Calculations on the overall reaction TiBr4(g) + 6 SiH2I2(g) = TiSi2(s) + 4 SiBrI3(g) + 6 H2(g) with ωB97M(2) with measured sublimation enthalpies and rev-vdW-DF2's formation energy of the solid (remark: the same calculation in ωB97M-V missed its lab check) yield a reaction enthalpy at 298 K of -0.56 eV.

With HSE06, we obtain for Cu_i in α-molybdenum trioxide [Pnma] (remark: a lower state may be missing; a less sure level; this method missed its lab check on levels) a zero-phonon energy for hole capture at a centre of charge +1 of 2.28 eV, a lattice relaxation energy for hole capture by the +1 charge state of 1.08 eV, a mean phonon energy of the q → q + 1 hole-capture transition with q = +1 of 68 meV, a classical barrier for nonradiative hole capture in charge state +1 of 0.33 eV, a vertical emission energy for radiative hole capture by the +1 state of 1.20 eV and an emission bandwidth at 300 K for hole capture by a center of charge +1 of 0.69 eV.

With rev-vdW-DF2//r2SCAN+rVV10, we obtain for MoF6 adsorbed on hydroxylated bixbyite In2O3(111), with 3.4 bridging OH per nm² (coverage 0.56 per nm², intact) (remark: not checked against measurements; at best metastable, as a reacted form is lower in r2SCAN+rVV10; a bond of the surface opens) an E_slab+ads − E_slab − E_ads,free of -1.53 eV.

With ωB97X-D3(BJ), we obtain for the product adduct in the gas-phase ligand-exchange reaction of RhCl(PF3)2 with SiH2I2 to give RhI(PF3)2 and SiH2ClI (spin multiplicity 1) a r_Rh–Cl (bond cleaved in the reaction) of 3.65 angstrom, a Mayer bond order (MBO) of the Rh–Cl bond cleaved during the reaction of 0.00, a r_Si–I (bond cleaved in the reaction) of 3.34 angstrom, a Mayer bond order (MBO) of the Si–I bond cleaved during the reaction of 0.09, a separation of the rhodium and iodine atoms between which the reaction forms a bond of 2.58 angstrom and a MBO(Rh–I) for the bond formed during the reaction of 0.91.

With r2SCAN+rVV10, we obtain for α-PbO2-type TiO2 with 1 Sr for Ti and 2 Ta for Ti in 16 formula units (lowest arrangement found, stress-free) (remark: this method missed its lab check; the rutile cell can't hold a distortion that may lower it; the α-PbO2-type cell is partly reconstructed; these methods wrongly put other TiO2 phases below rutile; the α-PbO2-type cell's phonons weren't tested) a ΔE_tot w.r.t. the rutile-type phase of -64.4 meV per formula unit.

Calculations on H_C in 4H-silicon carbide [P63mc] (4H, C k site, -1 charge state, off-center H, free-carrier scattering neglected, defect concentration 1×10²⁰ cm⁻³, directionally averaged) with r2SCAN + T-matrix and Boltzmann transport (remark: this method missed its lab check on dopants that give free carriers; the defect's scattering is probably a little low; rough, as a distortion around the defect is nearly unstable) yield a kL (T = 300 K, boundary scattering length 20 nm) of 23.1 W/(m·K), a kL (T = 300 K, boundary scattering length 100 nm) of 43.8 W/(m·K) and a kL (T = 300 K, boundary scattering length 1000 nm) of 61.6 W/(m·K).

Calculations on a surface Y atom (bonded to 5 O and F, and to O of the adsorbate; 1.2 Å below the adsorbate-free surface's top heavy atom) beside reacted MoO2Cl2 (split into ClMoO2 (on O and Y) and Cl (on Y)) on fluorinated bixbyite Y2O3(111) with a bridging fluorine density of 3.1 × 10¹⁴ cm⁻² (surface coverage 0.52 nm⁻²) with HSE06 ΔSCF on r2SCAN+rVV10 geometries (remark: its lab check passed, but had no case like this; its calibration, in a metal, may not carry over; other products may be lower; less sure for a transition metal in a compound) yield an Y 3d5/2 core ionization energy (relative to the vacuum level of the surface with no adsorbate, calibrated using one experimental peak) of 161.78 eV.

With rev-vdW-DF2//r2SCAN+rVV10, we obtain for the reaction O-H* + Ti(NMe2)4 → O-Ti(NMe2)3* + HNMe2 (first ligand exchange) on AlN(10-10) surface terminated by one OH per top-layer Al and one H per top-layer N (A = 0.93 nm² per surface cell) (remark: not checked against measurements; other bonds change too) an E_rxn (separated products vs. separated reactants) of -1.24 eV, a reaction energy excluding product desorption (separated reactants to adsorbed products) of -1.22 eV and a desorption energy of the gas-phase product of -0.02 eV.

With HSE06, we obtain for Ag_Si in β-silicon nitride (charge -1, spin 1, about Cs symmetry, nucleus: N with 2 Si at 1.67 to 1.68 Å and 1 Ag at 2.08 Å, 2.08 Å from the atom with the most spin) an isotropic hyperfine parameter A_iso of ¹⁴N of 22.5 MHz, a ¹⁴N anisotropic hyperfine constant b (A∥ = a + 2b) of 10.2 MHz, a N↑ − N↓ in the atom's Voronoi cell of 0.398 electrons, a site-projected net spin of s character (PAW sphere) of 0.021 electrons and a p-orbital spin population in the atom's PAW sphere of 0.277 electrons.

Calculations on the reaction Al-O + HBr → Al-Br + H-O of one molecule with one Al-O bond in vitreous Al3O3N (averaged over 2 representative bonds) with r2SCAN on r2SCAN+rVV10 geometries (remark: barely checked against measurements; a learned potential made the glass; probably about 0.2 eV too low, to judge by coupled cluster on molecules; the search is unsure in glasses with a metal; many such bonds gave no path; the molecule may have easier ways to react; at some sites the attacked bond doesn't fully break) yield a transition-state energy relative to the gas-phase molecule and pristine glass of 4.93 eV.

Calculations on an In atom (neighbours O at 2.11, 2.14, 2.20, 2.21 and 2.39 Å; H at 1.85 Å; nearest metal Ga at 3.23 Å; 1.85 Å from the defect) at an O vacancy holding two H (charge 0; as two H on metals; the missing O was bonded to 3 In and 1 Ga; nearest metals Ga at 2.1 Å, In at 2.2 Å, In at 2.2 Å, In at 2.3 Å and In at 3.6 Å) in amorphous indium-gallium oxide (3:1 In:Ga) with HSE06 ΔSCF on r2SCAN geometries (remark: not checked against measurements; a learned potential made the glass) yield an In 3d core-level binding energy shift relative to the In average in the defect-free film of -0.38 eV.

With r²SCAN, we obtain for an O atom (bonded to 4 In at 2.05 to 2.53 Å) in amorphous 3:1:1 indium-gallium-zinc oxide (no defects, quench #7) (remark: such values missed their lab check; a learned potential made the glass) a ¹⁷O quadrupolar coupling constant C_Q of -2.41 MHz and an asymmetry parameter η of the electric field gradient tensor of 0.38.

With HISS + one-dimensional multiphonon theory with HSE06 coupling, we obtain for the (La_Hf + C_O) complex in monoclinic hafnium oxide (3-fold Hf-coordinated O site, mean distance 2.08 Å, total magnetic moment 2 μB for q = +1 and 1 μB for q = 0, metastable configuration for q = 0) (remark: it has rearranged away from the named sites; one charge is never the lowest (negative U); other routes probably dominate; such values missed their lab check badly, and real capture can be far faster) an electron capture cross section by direct multiphonon emission at 300 K for the defect in charge state +1 of 1.1e-24 cm².

Calculations on the O atom (of those within 4 Å) whose 1s level changes most at an O vacancy (charge +2) in amorphous 2:1:2 indium-gallium-zinc oxide with HSE06 ΔSCF on r2SCAN geometries (remark: not checked against measurements; a learned potential made the glass; some sites include a lasting rearrangement of the glass) yield a site-to-site variation (1σ) in the O 1s core-level shift across 31 sites of 0.48 eV.

Calculations on wurtzite AlN alloyed with Mg and Si at 16.7% and 16.7% of the cation sites, respectively ((0001) thin film, +3% epitaxial strain, one Al32Mg8Si8N48 SQS supercell, lowest unconstrained path found for ferroelectric switching of 48 f.u.) with HSE06 on r2SCAN+rVV10 geometries (remark: not checked against measurements) yield a transition-state energy for polarization switching, relative to the initial polar state of 72.8 meV per formula unit.

Calculations on the reaction Ru(C2H5)Cp(CO)2* → Ru(CH3CH)Cp(CO)2* + H* on Ru(10-15) precovered with 1.8 (Cp) per nm² (1.69 nm² cell) with harmonic transition-state theory on r2SCAN+rVV10//rev-vdW-DF2 (remark: the same calculation in rev-vdW-DF2 missed its lab check on clean surfaces' barriers; the barrier may be far too high, as the path may not begin at the reactant's lowest pose; may be too fast, as any rise to the separated fragments isn't counted) yield a log₁₀ of the forward rate constant kf (s⁻¹) at 200 °C of 10.7, a log₁₀ of the forward rate constant kf (s⁻¹) at 300 °C of 11.0, a log₁₀ of the forward rate constant kf (s⁻¹) at 400 °C of 11.2 and a log10 of the probability of reaction per impinging gas molecule at 300 °C, provided the layer does not block it of 0.0.

Calculations on the (La_Zr + C_O) complex in baddeleyite (zirconia) (charge 0, spin 1/2, on the O site with 4 Zr at a mean 2.21 Å, about C1 symmetry, nucleus: La with 6 O at 2.25 to 2.46 Å and 1 C at 2.57 Å, part of the defect, 2.57 Å from the atom with the most spin) with HSE06 yield a N↑ − N↓ in the atom's Voronoi cell of 0.028 electrons, a site-projected net spin of s character (PAW sphere) of 0.001 electrons, a p-orbital spin population in the atom's PAW sphere of 0.006 electrons, a d-projected spin magnetization within the atom's PAW sphere of 0.011 electrons and a f-electron spin density integrated over the atomic PAW sphere of 0.004 electrons.

With HISS, we obtain for the (V_N + S_N) complex in wurtzite gallium nitride (spin-polarized, total moment 0 μB at charge state +2 and 1 μB at charge state +1) (remark: the pair isn't bound at some charges) a generalised configuration coordinate offset ΔQ between the +2 and +1 charge states of 3.24 amu^½ Å and a maximum ionic displacement between the +2 and +1 charge states of 0.23 angstrom.

Calculations on monolayer SnS2 on a polar monolayer of α-In2Se3-type Al2Se3 (1×1 on 1×1 cells, the polar layer strained to fit, the polar layer's dipole towards SnS2, which lies on its fourfold side) with rev-vdW-DF2 (remark: not checked against measurements; rough, as the gap is nearly or fully closed) yield an Ev(SnS2) − Ev(polar layer) of -1.489 eV, an E_VBM(SnS2) − E_vac(below the polar layer) of -7.896 eV, a conduction band edge difference (SnS2 minus polar layer) of -1.588 eV and a conduction band minimum of SnS2 relative to the vacuum level below the polar layer of -6.415 eV.

With LC-ωPBE-D3(BJ)/SMD//B3LYP-D4 with no outer waters, we obtain for the aqueous conversion of [Mo(C2H5O7P2)(OH)(H2O)3]⁻ (octahedral, quartet, ligand bound by 2 phosphoryl O, protonated at alcohol O and phosphoryl O) to [Mo(C2H4O7P2)(H2O)3]⁻ (octahedral, quartet, ligand bound by 1 alcohol O and 2 phosphoryl O, protonated at phosphoryl O) (balanced by liquid water; ligand, in any protonation state: 1-hydroxyethane-1,1-diphosphonate) (remark: not checked against measurements) a standard Gibbs energy change (ΔG°, 25 °C) of 6.0 kJ/mol.

Calculations on the reaction Rh(C2H4)2(acac)* → Rh(C2H4)(acac)* + C2H4* on Rh(111) precovered with 1.3 acac per nm² (1.57 nm² cell, acac: acetylacetonate) with optB88-vdW//rev-vdW-DF2 (remark: the same calculation in rev-vdW-DF2 missed its lab check on clean surfaces' barriers; DFT didn't follow the whole path; the clean surface's value is doubtful; it binds differently on the clean surface) yield a coverage-induced shift of the transition-state energy from its clean-surface value, both relative to the gas phase of 0.26 eV.

With r2SCAN+rVV10, we obtain for a freestanding anatase (I41/amd) TiO2 (101) slab with 6 cation layers (dopants in the second cation layer: 1 Y for Ti and 1 interstitial H in a bare 2×1 cell of 39 Å²) (remark: not checked against measurements; the k-mesh can miss a band edge) an ionization potential (IP) at the face nearest the dopants of 7.45 eV, an IP (far surface) of 7.68 eV, an EEA at the dopant-side face of 4.81 eV, a depth of the conduction band minimum below the vacuum level of the far face of 5.04 eV and a computed bandgap energy (counting any surface states) of 2.6 eV.

Calculations on Al(N(CH3)2) adsorbed on Al/Rh-terminated RhAl(110) precovered with 11.9 Al per nm² (in-plane cell area 1.01 nm²) with optB88-vdW//rev-vdW-DF2 (remark: the same calculation in rev-vdW-DF2 missed its lab check on clean surfaces) yield an E_form using solid Al and CH4, NH3 and H2 gases as references of 0.50 eV and a ΔE_ads relative to the clean surface (positive = weaker adsorption) of 0.70 eV.

With r²SCAN, we obtain for a Ge dangling bond with three Ge back-bonds in the near-interface region of Ge(001) covered by HfO2 (0.7 Å into the Ge from interface 2, the lower (001) face of Ge against HfO2, total charge -1, reaction: Ge-H + H in a bond of the channel → bare Ge + H2) (remark: one path at one site in one model; the bonds that change differ from those named; only H's modes are counted; not checked against measurements) a zero-point energy correction to the forward activation energy, with hydrogen of -0.107 eV, a zero-point vibrational energy (ZPVE) correction to the forward barrier height, deuterium case of -0.076 eV, a zero-point contribution to the barrier of the back reaction with hydrogen of -0.048 eV, a change in reverse barrier height due to zero-point energy, D case of -0.034 eV, a reaction-energy shift from zero-point motion for ¹H of -0.060 eV and a change in reaction energy due to zero-point energy, deuterated of -0.042 eV.

Calculations on the (10-10) surface of ZrB2 [P6/mmm] (AlB2-type structure, 16.5 Å slab, relaxed in the 1×1 cell, cut between atomic planes 0.91 Å apart, with B outermost on one side and Zr on the other, on the side cut with B outermost, for the outermost B atom) with r²SCAN (remark: r2SCAN probably overstates the clean faces' magnetism) yield an outward displacement from the ideal bulk position of -0.31 angstrom, an in-plane displacement from the bulk position of 0.00 angstrom, a q_Bader of -0.72 e and a shortest B-B interatomic distance of 1.668 angstrom.

With r2SCAN+rVV10 on rescaled rev-vdW-DF2 geometries, we obtain for the TiSi(210) slab with one I atom substituted at the Si site 3.4 Å below its Si/Ti-terminated surface (b < c < a setting) (remark: the same calculation in rev-vdW-DF2 missed its lab check on pure metals) a substitution energy of I for Si (I referenced to gas-phase HI minus ½ H2, Si to solid Si) of 4.12 eV and a segregation energy ΔE_seg referenced to a like site 5.0 Å beneath the surface (negative values favour this site) of 0.04 eV.

With r²SCAN, we obtain for calcium at the Σ5 (310)[001] symmetric tilt grain boundary in bcc molybdenum (substituted for Mo where the boundary is most open, one solute atom per 0.78 nm² of grain boundary) (remark: this method missed its lab check) a segregation energy from substitutional solution in bulk molybdenum (negative when the solute is bound) of -1.05 eV.

With r2SCAN+rVV10, we obtain for atomic N on the α-cristobalite SiO2(101) surface carrying 4.9 OCH3 per nm² (coverage 0.61 per nm², reacted: NH2 (with H2 from the surface, on C)) (remark: not checked against measurements; other products may be lower) an E_ads for reactive adsorption from the gas phase (negative if exothermic) of -3.38 eV.

Calculations on N on Ge's site with added H near the interface of pseudomorphic Si0.5Ge0.5 on Si(001) (at a depth of 3.1 Å in the Si0.5Ge0.5 from interface 1) with TASK (remark: one site in one model; one charge is only metastable; the passivant doesn't stay bonded at the defect; the same calculation in HSE06 missed its lab check) yield a defect transition level (-1/-2) above EV of Si0.5Ge0.5 of 0.99 eV.

With r2SCAN+rVV10, we obtain for the reaction Cl* + H* → HCl(g) (recombinative desorption) at an adatom and the nearest rest atom (Ge-Cl and Sn-H) on otherwise clean Ge(111)-2×2 with adatoms (1.66 nm² cell) (remark: not checked against measurements) a reaction energy ΔEr to the isolated products of 1.04 eV, a ΔE_rxn (adsorbed products, before desorption) of 0.81 eV and a desorption energy of the gas-phase product of 0.23 eV.

With r²SCAN, we obtain for an O atom (bonded to 3 Ga at 1.85 to 1.98 Å) in amorphous indium-gallium oxide (1:5 In:Ga) (no defects, quench #7) (remark: such values missed their lab check; a learned potential made the glass) a ¹⁷O quadrupolar coupling constant C_Q of 5.34 MHz and an asymmetry parameter η of the electric field gradient tensor of 0.47.

With BEEF-vdW on rescaled rev-vdW-DF2 geometries, we obtain for inward diffusion of H at the TiN(100) surface (1.4 H/nm², most stable site at depth ≤ 2.15 Å → most stable site at 2.15–4.3 Å depth) (remark: not checked against measurements) an overall activation barrier Ea (not ZPE-corrected) of 1.04 eV.